First-principles data

Crystal  Symmetry  Case  Functional  Result
Ba3Be3As2PH3  R3  -  r2SCAN meta-GGA  heat of formation -0.8 eV atom⁻¹
Cr3Si-type PtNb3  -  W on the Nb site, 1/24 substitution  PET-OMat-S (machine-learned potential)  energy of substitution 0.6 eV
Ru2Mg2P(100) surface  P4/mbm  12.0 Å thick layer  r2SCAN+SOC  E_vac − E_F 3.5 eV
CuNi4La  P-6m2  -  r2SCAN meta-GGA  density of states within about 0.4 eV of the Fermi energy 0.767 states/eV per atom; spin polarization P close to the Fermi level -43.03 %; largest atomic spin magnetic moment 0.335 Bohr magnetons